Calculated properties

amorphous germanium-antimony-selenium (44 at.% Ge, 19 at.% Sb and 37 at.% Se) | r²SCAN+rVV10 (remark: a learned potential made the glass) | harmonic cV at 500 K 0.291 J/g·K | harmonic cV at 600 K 0.292 J/g·K